Formula & Symmetry & Case & Functional & Result \\
\hline
Ga$_{7}$P$_{6}$As & Imm2, #44 & uniaxial [100] strain of -2% & PBE & lattice constant a 3.840 Å; lattice constant b 27.42 Å; lattice constant c 5.579 Å; density 4.233 g/cm³; mean distance to the nearest neighbour 2.379 Å; shortest distance from Ga to its first shell of neighbours 2.370 Å \\
Ni$_{2}$CoSi$_{6}$ & Immm, #71 & uniaxial [010] strain of +2% & r²SCAN & lattice constant a 3.751 Å; lattice constant b 5.441 Å; lattice constant c 11.26 Å; density 4.984 g/cm³; mean distance to the nearest neighbour 2.305 Å; shortest distance from Co to its first shell of neighbours 2.298 Å \\